Simulation summary

- platinum interstitial in amorphous W64B20N16, seeded in the largest open-volume sites and relaxed, site-averaged: r2SCAN (remark: not checked against measurements; a learned potential made the glass) solution energy with bulk platinum as the reference state 0.28 eV
- Nb2O5 (amorphous), one Kr atom, guest in the most stable position of one cell, its centre 2.72 Å from the nearest atom of the empty glass, nearest guest–host pair Kr–O at 2.92 Å: rev-vdW-DF2 on r2SCAN+rVV10 geometries (remark: not checked against measurements; a learned potential made the glass) solution energy E_sol (gas-phase reference, negative = bound) 0.45 eV
- amorphous La2Si2O7, one H2O molecule, at one cell's lowest site, centred 2.14 Å from the nearest atom of the undisturbed glass, closest contact H to O 1.52 Å: r2SCAN+rVV10 (remark: not checked against measurements; a learned potential made the glass; bonds of the glass change; for the intact gas, which may also react with the glass; a lower site may be missing) solution energy E_sol (gas-phase reference, negative = bound) -0.98 eV, ZPE correction to E_sol 0.11 eV
- cubic Ni3Si (Pm-3m, No. 221), lithium-on-silicon substitution (LiSi): PBEsol on r2SCAN geometries (remark: not checked against measurements) heat of solution of lithium (references: bulk Li and bulk Si) 2.32 eV
- tetragonal TiTaN2 (I41/amd, No. 141), manganese interstitial defect (Mn_{i}), alloy with an ordered atomic arrangement: PBEsol on r2SCAN geometries (remark: not checked against measurements) E_sol(Mn) vs. bulk Mn 5.89 eV
- Ti2N (P42/mnm), Zn on N's site: RPBE on r2SCAN geometries (remark: not checked against measurements) dissolution energy of Zn with bulk Zn and N2 as reference states 6.64 eV
- cubic WN (Pm-3m, No. 221), lanthanum interstitial defect (La_{i}): r2SCAN (remark: not checked against measurements; a lower resting form isn't counted) E_sol(La) vs. bulk La 3.71 eV
- tetragonal WSi2 (I4/mmm, No. 139), niobium-on-tungsten substitution (NbW), Δμ_i ≤ 0 and vacancy E_f ≥ 0 as the only bounds on the rich limits, no limits from other compounds: RPBE on r2SCAN geometries (remark: not checked against measurements; may not be converged with the cell's size) defect formation energy of dissolved Nb, W-rich chemical potentials, bulk Nb reference -0.53 eV, defect formation energy of dissolved Nb, Si-rich chemical potentials, bulk Nb reference -1.44 eV
- V2N (P-31m), Pt on V's site: RPBE on r2SCAN geometries (remark: not checked against measurements) heat of solution of platinum (references: bulk Pt and bulk V) 2.98 eV
- Ru (P63/mmc), Sb on Ru's site: RPBE on r2SCAN geometries (remark: not checked against measurements) E_sol(Sb) vs. bulk Sb 0.79 eV
- RuTi (Pm-3m), interstitial F, most stable site, F next to 2 Ru and 4 Ti, F taken from HF with release of H2: RPBE on rescaled r2SCAN geometries (remark: not checked against measurements) solution energy without ZPE correction 3.85 eV, solution energy including r2SCAN zero-point energy 3.80 eV
- ruthenium interstitial in amorphous SrTiO3, total charge +1, E_F halfway between the band edges, sample mean over cells with the metal at each cell's lowest-energy site: r2SCAN+rVV10 on r2SCAN geometries (remark: not checked against measurements; a learned potential made the glass) solution energy with bulk ruthenium as the reference state 1.86 eV, insertion energy relative to an isolated Ru atom -4.81 eV
- orthorhombic TiSi (Pnma, No. 62), V_Si–P complex, vacancy creation plus P insertion beside 2 Si and 7 Ti, PH3 dissociating to supply P and give off H2, removed Si at the pure element's chemical potential: PBEsol on rescaled r2SCAN geometries (remark: not checked against measurements) solution energy without ZPE correction -0.58 eV, solution energy including r2SCAN zero-point energy -0.75 eV
- hexagonal MoP (P-6m2, No. 187), potassium-on-molybdenum substitution (KMo), Δμ_i ≤ 0 and vacancy E_f ≥ 0 as the only bounds on the rich limits, no limits from other compounds: RPBE on r2SCAN geometries (remark: not checked against measurements) defect formation energy of dissolved K, Mo-rich chemical potentials, bulk K reference 5.46 eV, defect formation energy of dissolved K, P-rich chemical potentials, bulk K reference 4.21 eV
- hexagonal Pd2Si (P-62m, No. 189), chlorine interstitial defect (Cl_{i}), most stable site, Cl next to 9 Pd and 2 Si, host Si displaced off the lattice sites, Cl taken from HCl with release of H2: RPBE on rescaled r2SCAN geometries (remark: not checked against measurements) solution energy without ZPE correction 3.31 eV, solution energy including r2SCAN zero-point energy 3.30 eV
- zinc interstitial in amorphous SrTiO3, charge state q = 0, lowest-energy site per supercell, averaged over supercells: PBEsol on r2SCAN geometries (remark: not checked against measurements; a learned potential made the glass) solution energy with bulk zinc as the reference state 1.57 eV, insertion energy relative to an isolated Zn atom -0.01 eV